Simulation summary

Within DFT (r2SCAN), Pd_Al in AlAs is found to have a closest palladium–arsenic distance, charge state -2 of 2.46 Å and a Pd dopant offset from the lattice site at q = -2 of 0.04 Å.